Computed values

According to r2SCAN+D3(BJ), a 2D sheet of SnSb3Te6 in Cm, #8 (2L) has an energy of cleavage of 0.37 J/m2.